{"compound": "native oxide of Co metal (wurtzite CoO(0001) model, 5.7 bridging OH groups per nm²)", "system": "bis(dimethylamino)dimethylsilane adsorbed, 1.40 nm² supercell, gas pressure 10 Pa", "method": "transition-state theory on optB88-vdW//r2SCAN+rVV10", "remark": "not checked against measurements; includes a rearrangement of the surface; this method nearly closes the oxide's gap", "log10 of the equilibrium fractional coverage by the intact molecule at 250 °C, ignoring reactions": -9.4}
{"compound": "clean (0001) surface of ruthenium", "system": "bis(ethylcyclopentadienyl)ruthenium adsorbed on a full inhibitor layer of benzoic acid (bound by PhCOOH → C7H5O2* + ½ H2; 1.9 per nm²), less one molecule per cell,, 1.57 nm² supercell, gas pressure 10 Pa", "method": "transition-state theory on r2SCAN+rVV10", "remark": "not checked against measurements; the inhibitors move aside, over an unknown barrier; with estimated vibrations", "log10 of the equilibrium fractional coverage by the intact molecule at 250 °C, ignoring reactions": 0.0}
{"compound": "clean TiN(100)", "system": "SiH3(NSi2H6) adsorbed on a full inhibitor layer of butanethiol (bound by BuSH → C4H9S* + ½ H2; 5.6 per nm²), 1.78 nm² supercell, gas pressure 10 Pa", "method": "transition-state theory on rev-vdW-DF2//r2SCAN+rVV10", "remark": "not checked against measurements; the reference layer relaxed to a lower form; with estimated vibrations", "log10 of the equilibrium fractional coverage by the intact molecule at 250 °C, ignoring reactions": -9.9}
{"compound": "clean (111) surface of copper", "system": "HfCl4 adsorbed on a full inhibitor layer of benzoic acid (bound by PhCOOH → C7H5O2* + ½ H2; 5.4 per nm²), 1.48 nm² supercell, gas pressure 10 Pa", "method": "transition-state theory on rev-vdW-DF2//r2SCAN+rVV10", "remark": "not checked against measurements; with estimated vibrations", "log10 of the equilibrium fractional coverage by the intact molecule at 250 °C, ignoring reactions": -10.2}
{"compound": "clean (110) surface of tungsten", "system": "MoCl5 adsorbed on a full inhibitor layer of (dimethylamino)dimethyl(3,3,3-trifluoropropyl)silane (bound by SiMe2(C2H4CF3)(NMe2) → SiC6H13NF3* + CH3*; 1.3 per nm²), less one molecule per cell,, 1.48 nm² supercell, gas pressure 10 Pa", "method": "transition-state theory on r2SCAN+rVV10", "remark": "not checked against measurements; with estimated vibrations", "log10 of the equilibrium fractional coverage by the intact molecule at 400 °C, ignoring reactions": 0.0}
{"compound": "amorphous Al2O3 bearing 7.2 fluorine atoms per square nanometer", "system": "HfCl4 adsorbed on a full inhibitor layer of aniline (bound by aniline → aniline*; 0.9 per nm²), 1.11 nm² supercell, gas pressure 10 Pa", "method": "transition-state theory on ωB97M-V//r2SCAN+rVV10", "remark": "not checked against measurements; one patch of a glass that a learned potential made; the slab has a lower form; with estimated vibrations", "log10 of the equilibrium fractional coverage by the intact molecule at 250 °C, ignoring reactions": -0.2}
{"compound": "non-crystalline HfO2 with 6.7 surface OH groups per square nanometer", "system": "HfCl4 adsorbed on a full inhibitor layer of CF3C2H4SH (bound by CF3C2H4SH + OH* → C3H4SF3* + H2O; 3.3 per nm²), less one molecule per cell,, 1.19 nm² supercell, gas pressure 10 Pa", "method": "transition-state theory on rev-vdW-DF2//r2SCAN+rVV10", "remark": "not checked against measurements; one patch of a glass that a learned potential made; with estimated vibrations", "log10 of the equilibrium fractional coverage by the intact molecule at 250 °C, ignoring reactions": -0.8}
{"compound": "clean (111) surface of rhodium", "system": "RuO4 adsorbed, 0.99 nm² supercell, gas pressure 10 Pa", "method": "transition-state theory on r2SCAN+rVV10", "remark": "a bond of the adsorbed molecule is much longer than in the gas; r2SCAN+rVV10's magnetism here may be an artefact", "log10 of the equilibrium fractional coverage by the intact molecule at 250 °C, ignoring reactions": 0.0}
{"compound": "bare Pt(111)", "system": "HfCl4 adsorbed on a full inhibitor layer of butylphosphonic acid (bound by BuPO3H2 → PC4H10O3* + ½ H2; 4.8 per nm²), less one molecule per cell,, 1.67 nm² cell, gas at 10 Pa", "method": "transition-state theory on r2SCAN+rVV10", "remark": "not checked against measurements; the reference layer relaxed to a lower form; with estimated vibrations", "log10 of the equilibrium fractional coverage by the intact molecule at 250 °C, ignoring reactions": 0.0}
{"compound": "a-Si3N4 with 4.3 F/nm² and 4.3 NH/nm²", "system": "bis(ethylbenzene)molybdenum adsorbed, 1.16 nm² supercell, gas pressure 10 Pa", "method": "transition-state theory on r2SCAN+rVV10", "remark": "not checked against measurements; a structure isn't fully relaxed; crowded by its periodic images; one patch of a glass that a learned potential made; the slab has a lower form", "log10 of the equilibrium fractional coverage by the intact molecule at 250 °C, ignoring reactions": -5.8}
{"compound": "methylated amorphous SiO2 (a model of SiOCH), with 2.8 Si-CH3 and 1.4 OH per nm², carrying the product of O-H* + Ru(acac)2(CO)2 → O-Ru(acac)(CO)2* + Hacac", "system": "H2 adsorbed, 1.45 nm² supercell, gas pressure 10 Pa", "method": "transition-state theory on optB88-vdW//r2SCAN+rVV10", "remark": "not checked against measurements; one patch of a glass that a learned potential made; the slab may have a lower form", "log10 of the equilibrium fractional coverage by the intact molecule at 250 °C, ignoring reactions": -7.9}
{"compound": "Cu2O(100) with 5.6 bridging OH per nm² (a model of copper's native oxide), carrying the product of O-H* + Ru(EtCp)(dmpd) → O-Ru(EtCp)* + Hdmpd", "system": "H2 adsorbed, 1.43 nm² supercell, gas pressure 10 Pa", "method": "transition-state theory on HSE06-D3(BJ)//r2SCAN+rVV10", "remark": "not checked against measurements; its electronic state is in doubt; the precursor's own reaction is doubtful", "log10 of the equilibrium fractional coverage by the intact molecule at 250 °C, ignoring reactions": -7.6}
{"compound": "clean (110) surface of molybdenum", "system": "tricarbonyl(cycloheptatriene)molybdenum adsorbed on a full inhibitor layer of acetic acid (bound by AcOH → C2H3O* + O* + ½ H2; 3.9 per nm²), 1.54 nm² supercell, gas pressure 10 Pa", "method": "transition-state theory on r2SCAN+rVV10", "remark": "not checked against measurements; with estimated vibrations", "log10 of the equilibrium fractional coverage by the intact molecule at 250 °C, ignoring reactions": -6.9}
{"compound": "disordered RuO2 layer on Ru(0001), with 3.8 OH per nm² (a model of ruthenium's native oxide)", "system": "MoO2Br2 adsorbed, 1.57 nm² cell, gas at 10 Pa", "method": "transition-state theory on r2SCAN+rVV10", "remark": "not checked against measurements; includes a change of the surface's moments; one patch of a glass that a learned potential made; the adsorbed molecule has a nearly broken bond", "log10 of the equilibrium fractional coverage by the intact molecule at 250 °C, ignoring reactions": 0.0}
{"compound": "clean (0001) surface of cobalt", "system": "MoO2Cl2 adsorbed on a full inhibitor layer of butanal (bound by butanal → C4H7O* + ½ H2; 6.1 per nm²), less one molecule per cell,, 1.47 nm² supercell, gas pressure 10 Pa", "method": "transition-state theory on r2SCAN+rVV10", "remark": "not checked against measurements; it binds more strongly between the inhibitors; the reference layer relaxed to a lower form; with estimated vibrations", "log10 of the equilibrium fractional coverage by the intact molecule at 400 °C, ignoring reactions": -10.1}
{"compound": "Mo native oxide, modeled as a-MoO3 with 4.1 OH/nm²", "system": "tricarbonyl(trimethylenemethane)ruthenium adsorbed on a full inhibitor layer of bis(dimethylamino)dimethylsilane (bound by SiMe2(NMe2)2 + H* → SiC4H12N* + C2H7N; 2.0 per nm²), 1.46 nm² supercell, gas pressure 10 Pa", "method": "transition-state theory on r2SCAN+rVV10", "remark": "not checked against measurements; one patch of a glass that a learned potential made; with estimated vibrations", "log10 of the equilibrium fractional coverage by the intact molecule at 250 °C, ignoring reactions": -9.1}